## rutile IrO₂
DFT (PBEsol) results
a-axis length: 4.467 Å
unit cell dimension c: 3.151 Å
ρ: 11.84 g/cm3
mean NN distance: 1.950 Å
shortest O–neighbor distance in the first coordination shell: 1.950 Å
maximum first-shell bond length around oxygen: 1.986 Å
experimental value: a = 4.49, c = 3.14 Å (rutile), density = 11.7 g/cm³